crystal  symmetry  system  method  remark  result
Nb6SnWS16  Pm  -  DFT-LDA  doubtful: the average over energy may be far from the value at the Fermi level itself, and can even change the other way  average DOS within approximately ±0.4 eV of the Fermi level 0.653 states/eV per atom
IrRh2  -  film, in (001) orientation,, about 11 Å thick  HSE06 hybrid DFT  -  calculated energy band gap 0.0 eV
boron nitride (BN)  F-43m  nickel incorporated on the boron sublattice, 1 in 27  r2SCAN meta-GGA  -  net spin magnetic moment per cell 3 Bohr magnetons; largest local magnetic moment (spin contribution) 1.564 Bohr magnetons
YbFe4Ge2  P42/mnm  (100) surface, 10.6 Å film  r2SCAN meta-GGA  4f moments left out  average DOS within approximately ±0.2 eV of the Fermi level 0.730 states/eV per atom; spin polarization near E_F -31.34 %; largest local magnetic moment (spin contribution) 2.631 Bohr magnetons